Calculated properties

Q: What does SevenNet-0 (machine-learned potential) give for V6RuPd (Pm-3, no. 200)?
A: The lowest optical-branch frequency at the BZ center (negative for an imaginary mode) is 117.8 cm⁻¹.

Task: estimate the DFT (r2SCAN) result for YRuGe3 (I4mm, no. 107).
Answer: lowest optical-branch frequency at the BZ center (negative for an imaginary mode) 91.62 cm⁻¹

Task: estimate the DFT (PBEsol) result for W4Ru3 (R3m).
Answer: lowest optical-branch frequency at the BZ center (negative for an imaginary mode) 73.54 cm⁻¹

Task: estimate the DFT (PBEsol) result for Na2PbCdCl6 (R3).
Answer: lowest optical-branch frequency at the BZ center (negative for an imaginary mode) 59.04 cm⁻¹, direction-averaged optical dielectric constant 3.506, direction-averaged n(0) 1.873 and double refraction (ne − no) 0.008

Task: estimate the PET-OMat-S (machine-learned potential) result for La2PtGe (Amm2).
Answer: lowest optical-branch frequency at the BZ center (negative for an imaginary mode) 64.59 cm⁻¹

Q: What does DFT (PBEsol) give for ordered Ge0.5Si0.5O2 (Cmmm, no. 65) (+1% biaxial strain in the (001) plane)?
A: The lowest optical-branch frequency at the BZ center (negative for an imaginary mode) is 184.8 cm⁻¹, the mean κ_lat (T = 300 K) is 42.26 W/m·K and the mean κ_lat of the monoisotopic crystal at T = 300 K is 44.03 W/m·K.

Task: estimate the r2SCAN+D4 result for Ga2AlBP4 (Amm2).
Answer: lowest optical-branch frequency at the BZ center (negative for an imaginary mode) 89.28 cm⁻¹

Task: estimate the DFT-LDA result for In2ZrF6 (P-3m1, no. 164).
Answer: lowest optical-branch frequency at the BZ center (negative for an imaginary mode) 30.55 cm⁻¹

Q: What does MACE-MPA-0 (machine-learned potential) give for Cd2P2O7 (C2/m, no. 12) (on the lattice of Co2P2O7)?
A: The lowest optical-branch frequency at the BZ center (negative for an imaginary mode) is -57.15 cm⁻¹.

Task: estimate the hybrid DFT (HSE06) result for Ca3Zn2Ga (P4/mmm) (+1% biaxial strain in the (100) plane, other dimensions held).
Answer: lowest optical-branch frequency at the BZ center (negative for an imaginary mode) 77.89 cm⁻¹

Q: What does PET-OMAD-S (machine-learned potential) give for AuIn2Ag2Sb (R-3m, no. 166)?
A: The lowest optical-branch frequency at the BZ center (negative for an imaginary mode) is 20.90 cm⁻¹.

Task: estimate the DFT (PBEsol) result for Sn5GeSi3C (Cm) (-1.5% biaxial strain in the (001) plane).
Answer: lowest optical-branch frequency at the BZ center (negative for an imaginary mode) 47.99 cm⁻¹